| crystal | space group | method | shear modulus G [GPa] | Young's modulus [GPa] |
|---|---|---|---|---|
| B4Ta2W | Imm2, orthorhombic | DFT (PBEsol) | 217 | 532 |
| ordered W0.25Mo0.75Te2 | R3m, rhombohedral | r2SCAN+rVV10 | 27 | 66 |
| Cr3SiV | R3m, rhombohedral | DFT (r2SCAN) | 137 | 317 |
| Cu2F9K3Mg | Cmcm, orthorhombic | DFT (r2SCAN) | 27 | 71 |
| ordered Mg0.125Zn0.875Te | F-43m, cubic | r2SCAN+rVV10 | 23 | 59 |
| Li3Mo2N4 | R-3m, rhombohedral | DFT (r2SCAN) | 105 | 255 |
| BBr3Mo4S8 | P-6, hexagonal | r2SCAN+rVV10 | 19 | 48 |
| O6Te2Ti | P21, monoclinic | r2SCAN+rVV10 | 33 | 81 |